Computed values

compound & space group & system & functional & calculated band gap [eV] \\
\hline
Sc$_{3}$Sb$_{2}$Te & P-3m1 & - & vdW-DF3-opt1 & 0.00 \\
NpO2F2 & - & sheet & PBEsol+U+SOC & 2.80 \\
PtAu3 & R-3m & - & DFT (r2SCAN) & 0.00 \\
HfTaCr$_{4}$ & F-43m & - & PBEsol+DMFT & 0.00 \\